Computed values

DFT (PBE) predicts that B1 LaS has a bulk elastic modulus of 83 GPa. As measured, LaS (Fm-3m) has a bulk modulus of 83 GPa (fcc).